Computed values

MgSe/In<sub>0.25</sub>Al<sub>0.75</sub>P<sub>0.5</sub>Sb<sub>0.5</sub> heterojunction, coherently strained to (110)-oriented InP by HSE06 + SOC (remark: this method failed a lab check: barrier for electrons) → electron barrier from the first layer into the second layer -0.021 eV
Al<sub>0.5</sub>In<sub>0.5</sub>As/Al<sub>0.5</sub>Ga<sub>0.5</sub>As<sub>0.5</sub>Sb<sub>0.5</sub> heterojunction, coherently strained to (001)-oriented InP by HSE06 + SOC → electron barrier from the first layer into the second layer 0.426 eV
Zn<sub>0.625</sub>Cd<sub>0.375</sub>Se<sub>0.3125</sub>Te<sub>0.6875</sub>/InSb<sub>0.3125</sub>P<sub>0.6875</sub> heterojunction, coherently strained to (110)-oriented GaSb by HSE06 + SOC (remark: this method failed a lab check: barrier for electrons) → electron barrier from the first layer into the second layer -0.545 eV
Si<sub>0.46875</sub>Ge<sub>0.40625</sub>Sn<sub>0.125</sub>/Ge heterojunction, coherently strained to (001)-oriented Ge by HSE06 + SOC (remark: the electron barrier from the first layer into the second missed its lab check) → electron barrier from the first layer into the second layer 0.062 eV, hole barrier from the first layer into the second layer -0.229 eV, calculated E<sub>g</sub>(first layer) 0.882 eV
In0.125Ga0.875P0.375Sb0.625/AlAs0.5625Sb0.4375 on InP(001) by HSE06 + SOC → electron barrier from the first layer into the second layer 0.162 eV, calculated E<sub>g</sub>(first layer) 0.909 eV
Si0.40625Ge0.59375/Si0.90625Sn0.09375 on Si0.5Ge0.5(001) by HSE06 + SOC (remark: the electron barrier from the first layer into the second missed its lab check) → electron barrier from the first layer into the second layer -0.265 eV
In0.375Al0.3125Ga0.3125P/GaAs0.5625P0.4375 on GaAs(001) by HSE06 + SOC → electron barrier from the first layer into the second layer 0.008 eV
In0.4375Al0.5625As/AlP0.4375Sb0.5625 on AlAs0.5625Sb0.4375(001) by HSE06 + SOC (remark: the electron barrier from the first layer into the second and hole barrier from the first layer into the second missed their lab checks) → electron barrier from the first layer into the second layer 0.171 eV
Al<sub>0.3125</sub>In<sub>0.6875</sub>As/Al<sub>0.1875</sub>Ga<sub>0.8125</sub>As<sub>0.375</sub>Sb<sub>0.625</sub> heterojunction, coherently strained to (001)-oriented InAs by HSE06 + SOC → electron barrier from the first layer into the second layer 0.342 eV, calculated E<sub>g</sub>(second layer) 0.611 eV
Al<sub>0.5</sub>In<sub>0.5</sub>P/Ge heterojunction, coherently strained to (110)-oriented GaAs by HSE06 + SOC (remark: this method failed a lab check: barrier for electrons) → electron barrier from the first layer into the second layer -0.197 eV
Al<sub>0.4375</sub>In<sub>0.5625</sub>P/AlP<sub>0.125</sub>As<sub>0.875</sub> heterojunction, coherently strained to (110)-oriented GaAs by HSE06 + SOC → electron barrier from the first layer into the second layer -0.103 eV
Al0.1875Ga0.8125N/In0.25Al0.75N on GaN(0001) by HSE06 + SOC (remark: the electron barrier from the first layer into the second missed its lab check) → electron barrier from the first layer into the second layer -0.177 eV
Ga<sub>0.3125</sub>Al<sub>0.6875</sub>N/Al<sub>0.75</sub>In<sub>0.25</sub>N heterojunction, coherently strained to (0001)-oriented GaN by HSE06 + SOC (remark: the electron barrier from the first layer into the second missed its lab check) → electron barrier from the first layer into the second layer -0.796 eV
AlAs0.8125Sb0.1875/GaAs0.8125Sb0.1875 on AlAs0.8125Sb0.1875(001) by HSE06 + SOC → electron barrier from the first layer into the second layer -0.296 eV
GaN/In<sub>0.25</sub>Al<sub>0.6875</sub>Ga<sub>0.0625</sub>N heterojunction, coherently strained to (0001)-oriented GaN by HSE06 + SOC (remark: the electron barrier from the first layer into the second missed its lab check) → electron barrier from the first layer into the second layer -0.043 eV
In<sub>0.5</sub>Ga<sub>0.5</sub>As<sub>0.1875</sub>P<sub>0.375</sub>Sb<sub>0.4375</sub>/In<sub>0.8125</sub>Al<sub>0.1875</sub>As<sub>0.6875</sub>P<sub>0.3125</sub> heterojunction, coherently strained to (001)-oriented In<sub>0.4375</sub>Ga<sub>0.5625</sub>As by HSE06 + SOC → electron barrier from the first layer into the second layer -0.187 eV, hole barrier from the first layer into the second layer 0.554 eV, calculated E<sub>g</sub>(first layer) 0.684 eV